Calculated properties

DFT-r2SCAN run on interfacial Ag in the Mo(110)/SiO2(0001) coincidence interface (crystalline SiO2, α-quartz structure, O-terminated), A = 1.19 nm² per solute, coincidence lattice of 17:6 surface meshes, azimuthal rotation 4.7°, SiO2 strained by -0.9% and -4.3% (remark: not checked against measurements; an idealized interface, with no sites tried inside the SiO2; the partner has distorted) finished: energy change on moving the solute from a substitutional site in bulk Mo to the most stable segregation site = -1.82 eV
DFT-r2SCAN run on Cu solute atom at the [1-10]-axis Σ3 symmetric tilt CSL boundary on the (111) plane of bcc Mo, solute on the Mo site 1.9 Å away from the interface plane, boundary area of 0.69 nm² per solute atom (remark: this method missed its lab check) finished: energy change on moving the solute from a substitutional site in bulk Mo to the segregation site = -0.23 eV